Computed values

NiHfS2 (space group P3m1) was studied in DFT-r2SCAN, where its energy of formation equals -1.3 eV per atom.